DFT results

- CrCl₂F₄ (space group C2/m, monoclinic): r2SCAN+rVV10 abs(C_Q) for Cl 95.0 MHz, highest NQR transition frequency for Cl 49.5 MHz
- Ba₂LuAg₅S₆ (space group C2/m, monoclinic): r²SCAN energy separation ΔE to the next valence band 0.33 eV
- La₂CoCuC (space group P4/mmm, tetragonal): r²SCAN reflectance at 450 nm 46 %, reflectance at 550 nm 56 %, reflectance at 633 nm 53 %, reflectance at 650 nm 52 %
- HoNiB4 (space group I4/mmm): r²SCAN (remark: metallic, and in good metals electrons carry most of the heat) B/G ratio 1.35, longitudinal wave speed c_L 7.30 km/s, transverse sound velocity 4.46 km/s, average sound speed v_avg 4.92 km/s, Debye temperature 683 K, lower limit of lattice thermal conductivity 2.0 W m-1 K-1